RuPd3P5 (#194)
functional: r²SCAN+rVV10
total magnetic moment per atom: 0.00 Bohr magnetons per atom